DFT results

Crystal, Functional, Remark, Effective work function [eV]
largely disordered Al3Ni/Al2O3, r2SCAN meta-GGA, a learned potential made the glass; this method failed its lab check, 3.655
CuMo/Al2O3, r2SCAN meta-GGA, a learned potential made the glass; this method failed a lab check: effective work function on HfO₂, 3.948
crystalline Mo3Ti on amorphous HfO2, r2SCAN meta-GGA, a learned potential made the glass; this method failed its lab check, 3.878
"largely disordered IrSc/HfSiO4, interfacial oxygen 4.5 nm⁻²", r2SCAN meta-GGA, a learned potential made the glass; this method failed its lab check, 4.039
Lu/HfSiO4, r2SCAN meta-GGA, a learned potential made the glass; this method failed a lab check: effective work function on HfO₂, 3.753
largely disordered NbTl on amorphous Al2O3 with 2 O/nm² between them, r2SCAN meta-GGA, a learned potential made the glass; this method failed its lab check, 4.263
"crystalline Ti3TaC4/HfSiO4, interfacial oxygen 2 nm⁻²", r2SCAN meta-GGA, a learned potential made the glass; this method failed its lab check, 3.918
"crystalline Zr3WN4/ZrO2, interfacial oxygen 7 nm⁻²", r2SCAN meta-GGA, a learned potential made the glass; this method failed its lab check, 4.159
"crystalline Ti3Rh/HfO2, interfacial oxygen 7 nm⁻²", r2SCAN meta-GGA, a learned potential made the glass; this method failed its lab check, 3.823
"crystalline Pt3Al/ZrO2, interfacial oxygen 2 nm⁻²", r2SCAN meta-GGA, a learned potential made the glass; this method failed its lab check, 5.097
"crystalline Zr3AlC4/Al2O3, interfacial oxygen 2 nm⁻²", r2SCAN meta-GGA, a learned potential made the glass; this method failed its lab check, 3.430
"crystalline W3HfN4/Al2O3, interfacial oxygen 7 nm⁻²", r2SCAN meta-GGA, a learned potential made the glass; this method failed its lab check, 5.854
"crystalline Ta3Ir/ZrO2, interfacial oxygen 2 nm⁻²", r2SCAN meta-GGA, a learned potential made the glass; this method failed its lab check, 3.888
"crystalline ZrN/HfSiO4, interfacial oxygen 4.5 nm⁻²", r2SCAN meta-GGA, a learned potential made the glass; this method failed its lab check, 4.373
"crystalline VC/ZrO2, interfacial oxygen 7 nm⁻²", r2SCAN meta-GGA, a learned potential made the glass; this method failed its lab check, 4.145
crystalline Os3Nb/Al2O3, r2SCAN meta-GGA, a learned potential made the glass; this method failed its lab check, 4.831
MgW on amorphous Al2O3, r2SCAN meta-GGA, a learned potential made the glass; this method failed a lab check: effective work function on HfO₂, 3.365
crystalline Hf3ZrN4/Al2O3, r2SCAN meta-GGA, a learned potential made the glass; this method failed its lab check, 5.342
"crystalline Hf3Ti/HfO2, interfacial oxygen 4.5 nm⁻²", r2SCAN meta-GGA, a learned potential made the glass; this method failed its lab check, 3.496
largely disordered IrTi on amorphous Al2O3 with 7 O/nm² between them, r2SCAN meta-GGA, a learned potential made the glass; this method failed its lab check, 4.796
crystalline Cu on amorphous ZrO2, r2SCAN meta-GGA, a learned potential made the glass; this method failed its lab check, 4.303
NiW/ZrO2, r2SCAN meta-GGA, a learned potential made the glass; this method failed a lab check: effective work function on HfO₂, 4.223
"crystalline Mo3NbN4/Al2O3, interfacial oxygen 2 nm⁻²", r2SCAN meta-GGA, a learned potential made the glass; this method failed its lab check, 4.139
crystalline AgZr/HfO2, r2SCAN meta-GGA, a learned potential made the glass; this method failed its lab check, 3.594